Simulation summary

GGA-PBE run on Ga₄O (space group P-43m, no. 215) finished: density of electronic states g(E) within roughly 0.2 eV on either side of the Fermi level = 0.621 states/eV per atom
GGA-PBEsol run on NiPdSi₂ (space group P2₁/m, no. 11), in the PtPdSi₂ lattice finished: density of electronic states g(E) within roughly 0.2 eV on either side of the Fermi level = 0.340 states/eV per atom